Simulation summary

| crystal | system | functional | remark | Hf 4f core-level binding energy shift from the defect-free crystal [eV] |
|---|---|---|---|---|
| m-HfO₂ | Nᵢ-Nᵢ pair, charge 0, atom: Hf with 7 O at 2.09 to 2.26 Å and 2 N at 2.26 to 2.72 Å, 2.3 Å from the defect | HSE06 ΔSCF on r²SCAN geometries | such values missed their lab check, which had only other elements; the frozen core may make Hf's shifts 10 to 20% too large | 0.34 |